crystal; symmetry; functional; shear modulus [GPa]; Young's modulus [GPa]
Pt₃CuZn₄; I4/mmm, tetragonal; DFT (r2SCAN); 63; 170
TaNb₂W₈; C2/m, monoclinic; DFT (r2SCAN); 125; 326
TaNiGe; Pnma, orthorhombic; DFT (r2SCAN); 83; 221
Zn₇Ni₈SnO₁₆; R-3m, rhombohedral; r2SCAN+U; 75; 198
Y₃Ni₆Ga₂; Im-3m, cubic; DFT (r2SCAN); 57; 146
Zn₃MnS₄; P3m1, trigonal; r2SCAN+rVV10; 29; 77
Sr₁₉Ga₉N₉; C2/m, monoclinic; r2SCAN+rVV10; 17; 44
Zr5Se4; I4/m; DFT (r2SCAN); 35; 92
Cd₂Sn₂SbP₃; C2, monoclinic; r2SCAN+rVV10; 27; 71
ordered Mg₀.₅Zn₀.₅O; Pmc2₁, orthorhombic; DFT (r2SCAN); 46; 124
Sc₂InS; P6₃/mmc, hexagonal; DFT (r2SCAN); 50; 125
Cu3TaTeSe2S; Cm; DFT (r2SCAN); 25; 63
Mn₂RuGe₅; P-4n2, tetragonal; DFT (r2SCAN); 69; 167
Sc₂Rh₆B; Fm-3m, cubic; r2SCAN+rVV10; 104; 270
ordered Ba₀.₅Ca₀.₅O; Pnma, orthorhombic; DFT (r2SCAN); 39; 101
Sc2PtSi; Amm2; DFT (r2SCAN); 49; 129